1. CsReF6 [R-3]: r2SCAN shifted to the HSE06 gap n_⊥c (λ = 589 nm) 1.27, n_c(589 nm) 1.35